crystal & system & method & result \\
\hline
gaseous [LaMe3]2 & - & PBE0-D3(BJ) & shortest center-to-ligand La-C distance 2.497 Å; longest La–C distance from central atom to ligand 2.720 Å; intrinsic atomic orbital partial charge on the central lanthanum 1.13 e; Q$_{Bader}$ of the central La 1.86 e; d(M···M), M = central atom 2.871 Å \\
gaseous LaCp3⁻ & doublet, anion of: tris(cyclopentadienyl)lanthanum & ωB97X-D3(BJ) & shortest centre–ligand La–C bond distance 2.839 Å; longest La–C distance from the central atom to a ligand 2.856 Å; θ(Cp-La-Cp) 120 degrees \\
gaseous LaCp3(NH2Me) & - & PBE0-D3(BJ) & shortest center-to-ligand La-C distance 2.814 Å; longest La–C distance from central atom to ligand 2.870 Å; central-atom-to-ligand La-N distance 2.696 Å; intrinsic atomic orbital partial charge on the central lanthanum 1.08 e; Q$_{Bader}$ of the central La 1.89 e \\
gaseous [LaPh3]2 & - & PBE0-D3(BJ) & shortest center-to-ligand La-C distance 2.458 Å; longest La–C distance from central atom to ligand 2.956 Å; intrinsic atomic orbital partial charge on the central lanthanum 0.99 e; Q$_{Bader}$ of the central La 1.92 e; d(M···M), M = central atom 4.368 Å \\
gaseous La(CF3)2⁻ & triplet, rearranged, anion of: bis(trifluoromethyl)lanthanum & ωB97X-D3(BJ) & shortest La–C interatomic distance 2.563 Å \\
gaseous [La(iBu)3]2 & - & PBE0-D3(BJ) & shortest center-to-ligand La-C distance 2.525 Å; longest La–C distance from central atom to ligand 2.739 Å; intrinsic atomic orbital partial charge on the central lanthanum 1.01 e; Q$_{Bader}$ of the central La 1.82 e; d(M···M), M = central atom 2.847 Å \\
gaseous La(vinyl)3 & - & PBE0-D3(BJ) & shortest center-to-ligand La-C distance 2.436 Å; longest La–C distance from central atom to ligand 2.447 Å; intrinsic atomic orbital partial charge on the central lanthanum 1.07 e; Q$_{Bader}$ of the central La 1.92 e \\
gaseous LaCp3(AsH3) & - & PBE0-D3(BJ) & shortest center-to-ligand La-C distance 2.811 Å; longest La–C distance from central atom to ligand 2.852 Å; central-atom-to-ligand La-As distance 3.178 Å; intrinsic atomic orbital partial charge on the central lanthanum 0.99 e; Q$_{Bader}$ of the central La 1.84 e \\
gaseous LaCp3(OH2) & - & PBE0-D3(BJ) & shortest center-to-ligand La-C distance 2.811 Å; longest La–C distance from central atom to ligand 2.883 Å; central-atom-to-ligand La-O distance 2.655 Å; intrinsic atomic orbital partial charge on the central lanthanum 1.11 e; Q$_{Bader}$ of the central La 1.90 e \\
gaseous LaCp2H & - & PBE0-D3(BJ) & shortest center-to-ligand La-C distance 2.752 Å; longest La–C distance from central atom to ligand 2.805 Å; central-atom-to-ligand La-H distance 2.107 Å; intrinsic atomic orbital partial charge on the central lanthanum 1.01 e; Q$_{Bader}$ of the central La 1.82 e \\
gaseous La(C5Me5)3 & - & PBE0-D3(BJ) & shortest center-to-ligand La-C distance 2.871 Å; longest La–C distance from central atom to ligand 2.935 Å; intrinsic atomic orbital partial charge on the central lanthanum 1.14 e; Q$_{Bader}$ of the central La 1.85 e \\